{"compound": "bare Ru(0001)", "system": "surface Ru atom (bonded to 9 Ru, and to Cl and W of the adsorbate; 0.1 Å above the adsorbate-free surface's top heavy atom; one of 2 alike) beside intact adsorbed WCl5, coverage 0.99 per nm²", "method": "r²SCAN+rVV10", "remark": "at best metastable, as a reacted form is lower", "shortest bond length Ru-Ru [Å]": 2.65, "longest bond length Ru-Ru [Å]": 2.77, "bond length Ru-Cl (to the adsorbate) [Å]": 2.40, "bond length Ru-W (to the adsorbate) [Å]": 2.86}